| Crystal | Space group | System | Theory | Result |
|---|---|---|---|---|
| cubic ordered Ga0.875Al0.125Sb | F-43m | - | r2SCAN+rVV10 | E_f -0.21 eV/atom |
| orthorhombic Ag3 Ca2 Sn1 | Fmmm | 119Sn Mössbauer resonance | r2SCAN | Sn Mössbauer shift δ (w.r.t. CaSnO3 or SnO2) 1.99 mm/s; nuclear quadrupole splitting of Sn -1.15 mm/s; Sn-site Vzz 13.8 ×10²¹ V/m²; tin electric field gradient (EFG) asymmetry parameter 0.05 |